{"formula": "MgCoZn", "sg": "Imma, #74", "xc": "DFT (r2SCAN)", "ΔEf [eV atom⁻¹]": -0.09}
{"formula": "LaAg4Si2", "sg": "Cmmm", "case": "(151) surface", "xc": "DFT (r2SCAN)", "work function Φ [eV]": 3.98}
{"formula": "KInO2", "sg": "R-3m", "xc": "r2SCANh", "volume per atom [Å3/atom]": 14.3}
{"formula": "ErCoAl3", "sg": "Pnma", "xc": "DFT (r2SCAN)", "ΔEf [eV atom⁻¹]": -0.52}
{"formula": "TiMoN₂", "sg": "Pmmn, #59", "xc": "DFT (r2SCAN)", "volume per atom [Å3/atom]": 9.7}
{"formula": "rubidium tetracyanoplatinate", "sg": "Imma, #74", "xc": "DFT (r2SCAN)", "bulk modulus K [GPa]": 19}
{"formula": "Sc2O", "sg": "Fd-3m", "case": "(100) surface", "xc": "DFT (r2SCAN)", "γ_surf [J m-2]": 1.11}
{"formula": "Mn₂Pd₅Cu", "sg": "I4/mmm, #139", "case": "(112) surface", "xc": "DFT (r2SCAN)", "γ_surf [J m-2]": 1.74}
{"formula": "Y₂Au", "sg": "Pnma, #62", "xc": "rev-vdW-DF2", "ΔEf [eV atom⁻¹]": -0.69}
{"formula": "ZrBr", "sg": "R-3m", "xc": "optB86b-vdW", "D_calc [g/cm³]": 5.70, "energy above the lowest-energy combination of other phases [meV atom⁻¹]": -22, "N(EF) [per eV per atom]": 0.18}
{"formula": "Mg₄Ir₇As₆", "sg": "Im-3m, #229", "xc": "DFT (r2SCAN)", "D_calc [g/cm³]": 11.77, "energy above the lowest-energy combination of other phases [meV atom⁻¹]": 4, "atomization energy per atom [eV atom⁻¹]": 4.84, "N(EF) [per eV per atom]": 0.35}
{"formula": "Cu₂HgSiTe₃S", "sg": "Cm, #8", "xc": "phonons at Γ and the response to a field (r2SCAN)", "εs (AMSET input)": 17.1, "effective polar phonon energy [meV]": 12}
{"formula": "Sc₂AsTe", "sg": "P6₃/mmc, #194", "case": "spin-orbit: if heavy", "xc": "the Boltzmann equation for a metal (on r2SCAN's electron-phonon coupling, with PBEsol's spin-orbit correction)", "phonon-limited electrical resistivity at 300 K (r2SCAN, including any spin-orbit correction) [μΩ cm]": 26.24, "lowest principal resistivity ρ_min at 300 K (phonon scattering only) [μΩ cm]": 18.42, "ratio of the resistivity along the least conductive direction to that along the most conductive": 9.42, "r2SCAN electron mean free path at 300 K, including any spin-orbit correction [nm]": 7.6, "Drude momentum relaxation time of electrons at 300 K in r2SCAN, with any spin-orbit coupling correction included [fs]": 17.4, "r2SCAN square-wire resistivity ρ (w = 8 nm, T = 300 K, any SOC correction included) [μΩ cm]": 29.7}
{"formula": "Zn3WN4", "sg": "Pmn21", "xc": "TASK", "calculated Eg,dir^TASK − Eg,fund^TASK [eV]": 0.21}
{"formula": "YMn4Ga4Al4", "sg": "I4/mmm", "xc": "phonons alone in PBEsol, with the spins held in order, at 300 K", "phonon-limited electron mean free path at 300 K [nm]": 4.6, "ρph(300 K) [μΩ cm]": 42.84}
{"formula": "sodium tellurite", "sg": "P2₁/c, #14", "xc": "hybrid DFT (HSE06)", "net magnetic moment μ [Bohr magnetons per atom]": 0.00}
{"formula": "AgGa₃P₂Se₂", "sg": "P-4m2, #115", "xc": "DFT (r2SCAN)", "calculated band gap [eV]": 1.00}
{"formula": "ZnAlSbTe", "sg": "Pmn21", "xc": "r2SCANh", "ion-clamped dielectric constant": 8.55, "lowest zone-centre optical mode frequency [1/cm]": 53, "highest phonon frequency at Γ with the non-analytical term correction [1/cm]": 341}
{"formula": "MgZrGa₂", "sg": "P4/mmm, #123", "case": "(311) surface", "xc": "DFT (r2SCAN)", "work function Φ [eV]": 3.63}
{"formula": "Sc2Zr5O13", "sg": "R3", "xc": "DFT (r2SCAN)", "LTC in the direction of easiest heat flow at 300 K from the phonon Boltzmann equation at the r2SCAN level [W m-1 K-1]": 2.10}
{"formula": "Fe₃AlSi₂", "sg": "P6/mmm, #191", "case": "(20-21) surface", "xc": "DFT (r2SCAN)", "work function Φ [eV]": 4.48}
{"formula": "RaSc₂F₈", "sg": "C2/m, #12", "xc": "a fit to the RPA's screening (on r2SCAN's bands)", "screening wave vector [Å⁻¹]": 1.49}
{"formula": "La₃BiO", "sg": "Pm-3m, #221", "xc": "Ziman's formula (on r2SCAN's electron-phonon coupling, with PBEsol's spin-orbit correction)", "temperature coefficient of the phonon-limited resistivity at 300 K [% per K]": 0.347}
{"formula": "NaGd4S5", "sg": "I4/m", "xc": "hybrid DFT (HSE06)", "calculated band gap [eV]": 0.00}
{"formula": "scheelite-type hafnium germanate", "xc": "DFT (r2SCAN)", "D_calc [g/cm³]": 8.44, "energy above the lowest-energy combination of other phases [meV atom⁻¹]": -18, "atomization energy per atom [eV atom⁻¹]": 6.43}
{"formula": "Ca2InRuO6", "sg": "C2/m", "xc": "DFT (r2SCAN)", "net magnetic moment μ [Bohr magnetons per atom]": 0.00}
{"formula": "Zn₂GeSiN₄", "sg": "Pmn2₁, #31", "xc": "DFT (r2SCAN)", "LTC in the direction of easiest heat flow at 300 K from the phonon Boltzmann equation at the r2SCAN level [W m-1 K-1]": 63.62}
{"formula": "CsSbS₂", "sg": "P2₁/c, #14", "xc": "r2SCAN+rVV10", "D_calc [g/cm³]": 4.12, "energy above the lowest-energy combination of other phases [meV atom⁻¹]": -24, "atomization energy per atom [eV atom⁻¹]": 3.32}
{"formula": "Ca2Pd2Ag", "sg": "Immm", "xc": "phonons alone in r2SCAN, at 300 K", "r2SCAN electron mean free path at 300 K, including any spin-orbit correction [nm]": 25.1, "ρph(300 K) [μΩ cm]": 7.16}
{"formula": "MgZn3S4", "sg": "I-42m", "xc": "DFT (r2SCAN)", "r2SCAN electron-phonon coupling constant λ at a doping of 0.1 holes per atom": 0.24, "r2SCAN ωln for hole doping of 0.1 per atom [meV]": 14.8, "anisotropic Tc at a doping of 0.1 holes per atom (r2SCAN) [K]": 0.0, "SC transition temperature (r2SCAN, hole-doped, 0.1 h⁺/atom) [K]": 0.0}
{"formula": "CaHg₂", "sg": "P6/mmm, #191", "xc": "the Boltzmann equation for a metal (r2SCAN, scaled by Ziman's formula, with PBEsol's spin-orbit correction)", "r2SCAN Ziman electron-phonon resistivity at 77 K, SOC-corrected where applicable [μΩ cm]": 6.22}
{"formula": "zincite (zinc oxide)", "case": "temperature: 300", "measured": "thermal conductivity = 0.6 W/(cm K)", "xc": "Boltzmann equation in PBEsol", "mean κL at 300 K (BTE, PBEsol) [W m-1 K-1]": 45.88, "PBEsol Boltzmann-transport lattice thermal conductivity κl along the lowest-κ direction at 300 K [W m-1 K-1]": 43.77, "PBEsol-BTE phonon thermal conductivity anisotropy factor (maximum/minimum) at T = 300 K": 1.14, "phonon ⟨Γ/ω⟩ at 300 K (PBEsol, BTE) [%]": 0.75, "fraction of lattice thermal conductivity due to wave-like tunneling at 300 K from the Boltzmann transport equation with PBEsol [%]": 0.20}